Calculated properties

compound; symmetry; system; experiment; functional; result
orthorhombic ordered Ta₀.₂₅Nb₀.₇₅O₂; Cmmm, No. 65; under +1.8% shear between [010] and [100]; -; DFT-r2SCAN; "density of electronic states g(E) within roughly 0.4 eV on either side of the Fermi level 0.343 states/eV per atom; elastic strain energy 0.541 meV atom⁻¹; shearing stress 0.764 GPa"
magnetite (Fe3O4); Fd-3m; on the lattice of Ga3O4; unstrained Fe3O4 (Fd-3m): ordered moment 3.82 μB (for Fe, A site, polarized neutron diffraction); DFT-PBE; "density of electronic states g(E) within roughly 0.4 eV on either side of the Fermi level 0.839 states/eV per atom; spin polarisation of the electronic states near the Fermi level -43.21 %; largest atomic spin magnetic moment 3.757 μ_B"